{"formula": "RaAlInTe₄ (radium aluminum indium telluride)", "sg": "I222", "case": "-1.2% uniaxial strain parallel to [100]", "xc": "hybrid DFT (HSE06)", "longest Ra bond length in the first coordination shell [Å]": 3.727, "average Poisson strain [%]": 0.317}